DFT results

Hf-doped Mo(111) (one substitutional Hf in the topmost layer) / rev-vdW-DF2 / height of Hf relative to the top atomic plane of the clean surface: 0.27 Å / off-center displacement of Hf: 0.27 Å / closest hafnium–molybdenum contact distance: 2.73 Å / Bader net atomic charge Q(Hf): 0.80 e / maximum host-atom displacement Δr_max: 0.05 Å